[DFT-PBEsol] Pb2SSe, sheet, +1% biaxial strain in its plane (remark: doubtful): ionization potential (IP) = 4.45 eV
[WC] scandium bismuth iron oxide ScBiFe₂O₆ [R3, rhombohedral], ferromagnetic configuration (remark: doubtful: it includes the strain energy of another functional's geometry): formation energy per atom = -1.78 eV atom⁻¹
[DFT-PBEsol] cadmium indium aluminum oxide CdInAlO₄ [R3m, rhombohedral], under uniaxial strain of -0.5% in the [0001] direction: average strain perpendicular to the loading direction = 0.190 %
[DFT-PBE] thallium lead iron oxide Tl₂Pb₂FeO₆ [I4/mmm, tetragonal]: net magnetization = 0.32 μ_B/atom
[SevenNet-0 (machine-learned potential)] TaW2 [Fmmm], -0.75% biaxial strain in the (001) plane: energy relative to the unstrained structure = 1.478 meV/atom, mean in-plane stress σ∥ (positive = tensile) = -1.908 GPa
[DFT-PBE] IrPd3Si4 [Pm], at 8 GPa: density of electronic states g(E) within roughly 0.2 eV on either side of the Fermi level = 0.226 states/eV per atom
[DFT (LDA)] CdCl2-type NiCl2 [R-3m]: lowest Γ-point phonon frequency excluding acoustic modes (imaginary reported as negative) = 186.7 1/cm
[DFT-PBEsol] GeSiCSn [P3m1, trigonal]: formation energy per atom = 0.38 eV atom⁻¹